First-principles data

Within PBEsol+D3, CaBaH<sub>2</sub>N<sub>2</sub> (space group I4<sub>1</sub>md, tetragonal) (remark: doubtful: the cell and its end members may not have kept one structure) is found to have a BaHN–CaHN mixing energy (I4mm endmembers as reference) of 67.54 meV atom⁻¹.